Calculations on Ba3B2Te6 (R-3c) with diffusion Monte Carlo on cohesion (with LDA's fixed nodes) yield a cohesive energy E_coh from diffusion quantum Monte Carlo of 3.95 eV/atom. With diffusion Monte Carlo on cohesion (with LDA's fixed nodes), we obtain for Cs2BaBr4 (I-42d) a cohesive energy E_coh from diffusion quantum Monte Carlo of 3.58 eV/atom.